Computed values

[HSE06-D3(BJ)//r²SCAN+rVV10] amorphous SiO2 surface with an OH density of 4.1 nm⁻², reaction O-[C4H12NSi]* + MoOCl4 → O-MoCl4(O[C4H12NSi])* at a full inhibitor layer of bis(dimethylamino)dimethylsilane (bound by SiMe2(NMe2)2 + H* → SiC4H12N* + C2H7N; 2.1 per nm²), less one molecule per cell,, in-plane cell area 1.45 nm² (remark: not checked against measurements; one patch of a glass that a learned potential made; the reference layer relaxed to a lower form; the slab has a lower form): reaction energy with the products still adsorbed, referenced to the separated reactants = 0.26 eV
[HISS] self-trapped holes (a peroxide at charge +2) in amorphous In-Ga-Zn oxide (In:Ga:Zn = 5:1:6), mean over sites at the top of the valence band (remark: a learned potential made the glass; not checked against measurements, and a related check on crystals missed): E_CBM - E(2+/0) = 1.83 eV, E(2+/0) - E_VBM = 1.22 eV
[CCSD(T)//ωB97X-D3(BJ)] gaseous Ti(OMe)3, name: trimethoxotitanium (remark: not checked against measurements; more diffuse functions might bind the anion more): adiabatic EA = 0.12 eV, anion vertical detachment energy = 0.24 eV
[HISS] O interstitial near the o-HfO2(100)/a-SiO2 interface, 1.3 Å into the amorphous SiO2 from interface 1, bonded to 1 O + 1 Si at charge 0, bonded to 1 Hf + 1 Si at charge -2 (remark: one site in one model; the same calculation in HSE06 missed its lab check): effective correlation energy U_eff at charge state -1 = -1.28 eV
[r²SCAN on r²SCAN+rVV10 geometries] bare TiN(100), C atom (in C2H6N; bonded to 3 H and N; one of 2 alike) of reacted Sn(NMe2)4 (split into C6H18N3Sn (on Ti) and C2H6N (on Ti)), coverage 0.86 per nm² (remark: other products may be lower): ground-state Bader charge of C = 0.38 e, final-state Bader charge of C, including the core-hole charge = -0.77 e, Bader electrons gained by the adsorbate upon core-hole creation (overestimates the charge transfer) = 0.51, range (max − min) of C 1s shifts over like atoms in the initial-state approximation = 0.07 eV
[hybrid DFT (HSE06)] β-Ga2O3, N at an interstitial site, total spin moment of 1 μB in the +4 charge state and 0 μB in the +3 charge state (remark: the same atoms are lower as another defect; from an extrapolated curve; such values missed their lab check): structural relaxation energy of the q = +4 state from the atomic positions of the q = +3 state = 1.73 eV, dimensionless Huang–Rhys coupling constant S for the defect relaxing in charge state +4 from its charge +3 geometry = 43
[HSE06 ΔSCF on r²SCAN+rVV10 geometries] gaseous triisopropoxoaluminium (Al(OiPr)3), O atom (bonded to C and Al; one of 3 alike), isolated molecule (remark: its lab check passed, but lacked some of these elements): O 1s binding energy (referenced to the vacuum level, calibrated to one measured line) = 536.90 eV, O 1s binding energy shift relative to O bonded to 2 H in gas-phase H2O = -3.00 eV
[rev-vdW-DF2//r²SCAN+rVV10] Cl-substituted anatase TiO2(101), with 7.8 O/nm² of the initially bare surface replaced by 2 Cl per O, removal of one surface atom as TiCl4(g), 1.16 nm² slab cell (remark: not checked against measurements; a rebuilt layer, which a real surface needn't reach; an upper bound): ΔE_rem (minimum over sites found, any ligands supplied by the surface) = 2.36 eV
[B2GP-PLYP-D3(BJ)//ωB97X-D3(BJ)] gas-phase dissociative electron attachment e⁻ + In(acac) → In⁻ + acac, acac: acetylacetonato (remark: not checked against measurements; an atom's spin-orbit lowering may be too small): reaction threshold energy from thermochemistry at 0 K = 3.80 eV
[transition-state theory on HSE06-D3(BJ)//r²SCAN+rVV10] amorphous Al2O3 surface with an OH density of 7.2 nm⁻², reaction O-H* + Mo(MeCp)(CO)2(NO) → O-Mo(CO)2(NO)* + MeCpH (Mo(MeCp)(CO)2(NO) = dicarbonyl(methylcyclopentadienyl)(nitrosyl)molybdenum), 1.11 nm² supercell, gas pressure 10 Pa (remark: not checked against measurements; one patch of a glass that a learned potential made; the slab has a lower form; with estimated vibrations): −k_B d ln k_des/d(1/T) of the gaseous product at 250 °C = 0.79 eV, log10 k in s⁻¹ for the product desorption step at 250 °C = 10.1
[ωB97M-V/C-PCM//B3LYP-D4] aqueous cleavage of the Si-O bond of Si(CH3)(OH)2-OSiH3 (a cluster model of a low-k organosilicate) by water (helped by F⁻), 3 additional explicit water molecules, 1 M etchant, associative mechanism (remark: this method missed its lab check; the change with temperature is unreliable; a lower path may exist): common logarithm of the transition-state theory (TST) rate per bond per second in 1 molar etchant at 80 °C = -2.6
[LAK on r²SCAN geometries] In-Ga-Zn oxide (amorphous, 1:2:1 metal atomic ratio), O atom (bonded to 1 Ga and 2 Zn; 3.55 Å from the defect) at interstitial H (charge +1; as a hydroxyl; nearest metals Zn at 2.4 Å, In at 2.6 Å, In at 2.6 Å, Ga at 2.9 Å and Ga at 3.0 Å) (remark: such values missed their lab check; a learned potential made the glass): C_Q(¹⁷O) = 4.86 MHz
[DD-PBE0 + transition-state theory with r²SCAN prefactors] V_O defect in amorphous InGaZnO4 with a low density of 4.75 g/cm³, N = 168 atoms, sample 3 (remark: a learned potential made the glass; not checked against measurements): activation energy of the defect diffusion coefficient, charge +2, 100–400 °C = 1.70 eV, lg(D_0 / cm² s⁻¹), charge state +2, Arrhenius fit over 100–400 °C = -0.1
[r²SCAN+rVV10 with PBEsol's Born charges and ε∞] (Ta, N) co-doped rutile TiO2 with 1 Ta replacing Ti and 1 N replacing O in 16 formula units, most stable configuration found, fully relaxed cell, monoclinic Cm, parent rutile axes with a ≤ b, monodomain, constant strain, T = 0 K (remark: this method missed its lab check; functionals disagree on how polar it is; the cell is polar, so this may be a frozen ferroelectric's response; undoped rutile TiO2 comes out much too soft): effective k value along c over ±1 MV/cm = 264, induced polarization P_ind at E = 1 MV/cm (along c, stiffer polarity) = 22.62 μC cm⁻², energy-storage density W at E = 1 MV/cm (E ∥ c, stiffer polarity) = 9.61 J/cm³, polarization change ΔP from 0 to 1 MV/cm along the softer of the ±c directions = 23.97 μC cm⁻², stored energy density at 1 MV/cm along c (softer field polarity) = 10.16 J/cm³
[LAK + Boltzmann transport with a constant mean free path] B2 CdSc (Pm-3m), cell and coordinates from the r²SCAN meta-GGA (remark: not checked against measurements): orbital MR (B ⊥ I, Bλ = 100 T nm, three-axis average) = 0.84 %, orbital MR (B ⊥ I, Bλ = 1000 T nm, three-axis average) = 20 %, longitudinal orbital MR ratio [ρ(B) − ρ(0)]/ρ(0) at Bℓ = 100 T nm, three-axis mean = 0.18 %, longitudinal orbital MR ratio [ρ(B) − ρ(0)]/ρ(0) at Bℓ = 1000 T nm, three-axis mean = 2.9 %
[RPBE//r²SCAN+rVV10] silicon (100)-(2×1) surface whose dimers each carry one NH2 and one H, with NH2 always on the same side of the row, etch step (*Si)2(*SiH)Si(NH2) + H2O(g) → (*Si)2(*SiH)Si(OH) + NH3(g) (H2O replacing NH2), A_cell = 1.18 nm² (remark: r2SCAN+rVV10 missed its lab check on barriers): forward barrier from the adsorbed state = 1.01 eV, E_TS (relative to separated reactants) = 0.82 eV, reverse activation energy relative to the adsorbed products = 0.94 eV
[DFT (r2SCAN)] CuAu-type In0.5Ga0.5As, complex formed by a substitutional Si impurity at the Ga site and H at an interstitial site, In and Ga in alternate (001) planes (the real alloy is mostly random), charge 0, Cs symmetry, atom: the defect's Si, with 1 H and 4 As as neighbours: highest single-atom vibrational wavenumber with all other atoms frozen = 374 cm⁻¹, Einstein-oscillator wavenumber ν̃_E for one atom vibrating along its second-stiffest axis in an otherwise rigid lattice = 353 cm⁻¹, ν̃_E (softest axis, all other atoms fixed) = 346 cm⁻¹
[DFT (r2SCAN)] amorphous indium zinc oxide with an atomic In:Zn ratio of 2:1, O atom (bonded to 4 In; 3.07 Å from the defect) at an O vacancy holding two H (charge 0; as two H on metals; the missing O was bonded to 4 In; nearest metals In at 2.1 Å, In at 2.2 Å, In at 2.7 Å, In at 3.0 Å and In at 3.5 Å) (remark: not checked against measurements; a learned potential made the glass; the structure isn't a minimum in HSE06; with the core hole its sign may differ): initial-state contribution to the O 1s binding energy shift from the average over O atoms in the defect-free film = 0.06 eV, O 1s binding energy shift without final-state effects, relative to the same atom in the absence of the defect = -0.01 eV
[rev-vdW-DF2] Al(CH3)2Cl2* + Ti(CH3)Cl2* -> Ti(CH3)2Cl2* + Al(CH3)Cl2* on Al-terminated Al3Ti (110) (remark: this method puts whole depositions too far uphill): reaction energy at infinite separation of the adsorbed species = -0.65 eV
[DFT (r2SCAN)] amorphous gallium zinc oxide with an atomic Ga:Zn ratio of 1:5, Zn atom (bonded to 3 O; to 4 O without the defect; 3.56 Å from the defect) at an O vacancy holding one H (charge +1; as H on metal; the missing O was bonded to 4 Zn; nearest metals Zn at 1.7 Å, Zn at 2.1 Å, Zn at 2.8 Å, Zn at 3.2 Å and Zn at 3.6 Å) (remark: such values missed their lab check; a learned potential made the glass; includes a lasting rearrangement of the glass): ⁶⁷Zn NQCC (C_Q) = 47.9 MHz, asymmetry parameter η of the electric field gradient tensor = 0.62
[TASK on r²SCAN geometries] 4H-SiC (P63mc) with B on 2.78% of the Si sites (1.3×10²¹ cm⁻³), periodic array of neutral dopants, site beside 4 C (hexagonal), at the undoped r2SCAN lattice, site symmetry 3m, no spin-orbit coupling (remark: not checked against measurements; another form is close in energy, and other methods may prefer it): carrier group velocity at the Fermi surface divided by that of the pristine host band, corrected for the array's zone folding = 1.01, unfolded spectral weight at the Fermi level = 88 %, B character of the band at the Fermi surface = 1.9 %, replaced-atom character of the undoped band at the Fermi surface = 0.7 %
[optB88-vdW//rev-vdW-DF2] the reaction MoF* → Mo* + F* on Mo(321) precovered with 5.4 F per nm², 1.11 nm² cell (remark: the same calculation in rev-vdW-DF2 missed its lab check on clean surfaces' barriers; the layer rearranges into a higher form than its reference, and a lower one may exist): forward activation barrier from the adsorbed reactant = 0.61 eV
[r²SCAN+rVV10] Nb_Hf at the 180° domain wall on (010) in polar orthorhombic HfO2 (space group Pca2_1), no sign change of the tetragonal X_2⁻ mode, polar layers in register, net charge +1, defect at fractional position (0, 0, 0) of the nonpolar parent, wall area 53 Å² per defect, wall migration by the shift-inside path (O stays in its cation tetrahedron) (remark: not checked against measurements; uncorrected for its images' field, which can attract the wall): easier-direction activation barrier for a domain-wall step across the defect = 0.341 eV, barrier to the wall stepping through the defect in the less favorable direction = 0.384 eV, E_a for domain-wall motion past the defect (overall, easy direction) = 0.499 eV, highest overall energy barrier for domain-wall motion past the defect in the harder direction = 0.500 eV
[RPBE] Fe (Im-3m), 1/2⟨111⟩ 71° mixed dislocation, Burgers vector 1/2⟨111⟩, line along ⟨111⟩, glide plane (110), dipole array with cores 21 Å apart (remark: not checked against measurements): minimum relative change in atomic Voronoi volume at the dislocation core, relative to bulk = -4.4 %, maximum change in atomic Voronoi volume relative to bulk at the dislocation core = 13.8 %, w_edge (25–75% of the edge slip) = 5.3 Å